DFT results

AlNi in Pm-3m, site-exchange disorder, long-range atomic order 0.75, ordered limit 1, random limit 0 | r2SCAN on PBEsol geometries | DOS at E_F: 0.40 states/(eV atom) | ΔE per atom with respect to the ideal crystal: 0.140 eV per atom